How well do first-principles methods describe LaPt2B2C (I4/mmm)?

Band gap
- calculated, r²SCAN: 0.00 eV
- calculated, MVS: 0.00 eV
- calculated, LDA: 0.00 eV
- calculated, r2SCAN+SOC: 0.00 eV
- calculated, BLYP: 0.00 eV
- calculated, TPSS: 0.00 eV
- calculated, GGA-PBEsol: 0.00 eV
- calculated, r2SCAN+rVV10: 0.00 eV
- calculated, HSE: 0.00 eV
- calculated, WC: 0.00 eV
- calculated, GGA-PBE: 0.00 eV
- lab: 0 eV (LuNi2B2C type, a metal, no gap)